[r²SCAN] Sc4Ir2Au (space group R-3m): colour CIELAB (L*) = 76, colour CIELAB (a*) = -5, colour CIELAB (b*) = 12, colour CIELAB (C*) = 13
[r²SCAN] MgZrPd (space group #189): colour CIELAB (L*) = 82, colour CIELAB (a*) = 3, colour CIELAB (b*) = 7, colour CIELAB (C*) = 8
[r2SCAN+rVV10] YSnSe (space group I4/mmm): colour CIELAB (L*) = 67, colour CIELAB (a*) = 11, colour CIELAB (b*) = -5, colour CIELAB (C*) = 12
[r²SCAN] VCrMn (space group #99): colour CIELAB (L*) = 76, colour CIELAB (a*) = 2, colour CIELAB (b*) = 1, colour CIELAB (C*) = 2
[r²SCAN] ScVFe2 (space group P4/mmm): colour CIELAB (L*) = 78, colour CIELAB (a*) = 1, colour CIELAB (b*) = 1, colour CIELAB (C*) = 1
[r²SCAN] Y3Hf3Rh9Si2 (space group P-62m): colour CIELAB (L*) = 75, colour CIELAB (a*) = 5, colour CIELAB (b*) = 7, colour CIELAB (C*) = 9
[r²SCAN] Ti₄V₂Mo (space group #166): colour CIELAB (L*) = 77, colour CIELAB (a*) = 2, colour CIELAB (b*) = 3, colour CIELAB (C*) = 3
[r²SCAN] Hf3ZrSb2P2 (space group P3m1): colour CIELAB (L*) = 72, colour CIELAB (a*) = 0.00, colour CIELAB (b*) = 1, colour CIELAB (C*) = 1
[r²SCAN] Sr₈Mg (space group #139): colour CIELAB (L*) = 87, colour CIELAB (a*) = -4, colour CIELAB (b*) = 11, colour CIELAB (C*) = 12
[r²SCAN] Rh₄Sn₃As (space group #6): colour CIELAB (L*) = 77, colour CIELAB (a*) = 0.00, colour CIELAB (b*) = 5, colour CIELAB (C*) = 5
[r²SCAN] Sr2AuN (space group Cmcm): colour CIELAB (L*) = 69, colour CIELAB (a*) = 5, colour CIELAB (b*) = 9, colour CIELAB (C*) = 10
[r²SCAN] Ti3NiAl2O (space group Fd-3m): colour CIELAB (L*) = 75, colour CIELAB (a*) = 3, colour CIELAB (b*) = 5, colour CIELAB (C*) = 6